TiRh3Zn2 in P4/mmm, #123; r²SCAN; Ti 3d partial density of states at the Fermi level per eV per Ti atom: 0.36; Rh 4d partial density of states at the Fermi level per eV per Rh atom: 0.38; Zn 3d partial density of states at the Fermi level per eV per Zn atom: 0.013
Sc8Ag in I4/mmm; r²SCAN; magnetic moment: 0.18 μ_B/atom
Y2ZnS4 in Fd-3m; r²SCAN; max. NQR freq. (S): 5.75 MHz
C9H14GdN3O10 in P-1, #2; r2SCAN+rVV10; site-projected magnetic moment of Gd: 6.89 μB
HfRh6Ge3P in P-6m2, #187; r²SCAN; Hf 5d partial density of states at the Fermi level per eV per Hf atom: 0.77; Rh 4d partial density of states at the Fermi level per eV per Rh atom: 0.50; Ge 4s partial density of states at the Fermi level per eV per Ge atom: 0.039; Ge 4p partial density of states at the Fermi level per eV per Ge atom: 0.19; P 3p partial density of states at the Fermi level per eV per P atom: 0.37
Sr2Pd5As4 in Fmmm, #69; r²SCAN; volume: 20.6 Å^3/atom
Y6PdTe5 in C2/m, #12; r2SCAN+rVV10; maximum ρλ over the transport axes: 74.7 ×10⁻¹⁶ Ω m²
C9H7FN2O in P2_12_12_1, #19; r2SCAN+rVV10 shifted to the HSE06 gap; absorption threshold for vertical transitions at α = 1 μm⁻¹: 4.41 eV; calculated absorption threshold measured from the band-gap energy: 0.26 eV; absorption threshold for vertical transitions at α = 10 μm⁻¹: 4.41 eV; coefficient of direct absorption for 589 nm light: 0.00 per μm; maximum theoretical PV efficiency for a 0.5-micrometer-thick absorber (direct absorption only): 0.0 %
GaAl3P4 in P-43m, #215; r2SCAN + spin-orbit coupling; spin-orbit splitting energy Δ_0 of the valence band: 0.064 eV; spin-orbit-induced spin splitting in the valence band: 0.00 meV; spin splitting of the conduction band: 0.00 meV
Sr2PtP2 in C2/m, #12; r²SCAN; electron occupation of the 5d subshell per platinum atom: 9.1; occupied Pt 5d band center relative to the Fermi level: -3.66 eV; electron occupation of the 3p subshell per phosphorus atom: 4.3; occupied P 3p band center relative to the Fermi level: -2.83 eV
AuSnTe in P2_13, #198, recoil-free γ-ray resonance absorption by tin-119; r2SCAN+rVV10; δ_IS (Sn, rel. to CaSnO3 or SnO2): 2.65 mm/s; quadrupolar splitting for Sn: -0.69 mm/s; V_zz at the Sn nucleus: 8.28 ×10²¹ V/m²; (V_xx − V_yy)/V_zz at the Sn site: 0.00
Hf3Fe2Co7 in R-3m; r²SCAN; magnetization: 0.96 T; spin polarization at the Fermi level: -54 %
CrSn2V3(PO4)6 in P1, #1; r2SCAN+U; electron occupation of the 3d subshell per vanadium atom: 2.9; occupied V 3d band centre relative to the VBM: -3.72 eV; electron occupation of the 3p subshell per phosphorus atom: 1.0; occupied P 3p band centre relative to the VBM: -6.80 eV; electron occupation of the 2p subshell per oxygen atom: 5.0; occupied O 2p band centre relative to the VBM: -4.62 eV
C12H10CdN2O4 in I4_122, #98; r2SCAN+rVV10; electron effective mass for density of states calculations: 2.2 m_0; effective density of states for electrons at room temperature: 8.4e+19 per cm³; energy difference between the first and second conduction bands: 0.05 eV; m_h*: 4.4 m_0; m_dh*: 4.8 m_0; hole effective density of states (Nv) at room temperature: 2.7e+20 per cm³
CaGeP2 in I-42d, #122; r²SCAN; formation energy: -0.64 eV/atom
ZnBeSe2 in Pmn2_1, #31; r2SCAN shifted to the HSE06 gap; absorption threshold for vertical transitions at α = 1 μm⁻¹: 3.57 eV; calculated absorption threshold measured from the band-gap energy: 0.20 eV; absorption threshold for vertical transitions at α = 10 μm⁻¹: 4.36 eV; coefficient of direct absorption for 589 nm light: 0.00 per μm; maximum theoretical PV efficiency for a 0.5-micrometer-thick absorber (direct absorption only): 1.1 %